First-principles data

According to DFT-LDA, NaMg2AlS4 [I-42m] has a calculated lowest direct bandgap of 3.158 eV.
At the GW (G₀W₀@r2SCAN) level, LaAuO2 [R-3m, No. 166] shows a calculated lowest direct bandgap of 3.725 eV.
At the evGW0@r2SCAN level, MgCdSSe [P3m1, No. 156] shows a calculated lowest direct bandgap of 2.590 eV.
According to M06-2X, BaSrAuP [F-43m, No. 216] has a calculated lowest direct bandgap of 3.276 eV.